DFT results

According to r2SCAN meta-GGA, a Zn atom (bonded to 4 O at 1.90 to 2.13 Å) in a-InGaZnO$_4$ cooled at a rate of 3 × 10¹² K/s (no defects, quench #5) (remark: such values missed their lab check; a learned potential made the glass) has a ⁶⁷Zn quadrupole coupling C_Q (eQV_zz/h) of -30.1 MHz and an electric field gradient asymmetry parameter of 0.47.